Computed values

## β-copper(I) bromide
PBE0 results
computed direct gap E_g,dir: 2.051 eV
observed: CuBr (cubic, F-43m): band gap 2.94 eV (293 K)

## SnGeSi2O8 (space group Imm2)
mBJ results
computed direct gap E_g,dir: 4.293 eV

## orthorhombic Rb₂Sr₂Cl₃I₃ (space group Pmmm, #47)
DFT (PBE) results
computed direct gap E_g,dir: 3.725 eV

## hexagonal In₂GaAlO₆ (space group P-6m2, #187)
PBE+D3 results
computed direct gap E_g,dir: 2.170 eV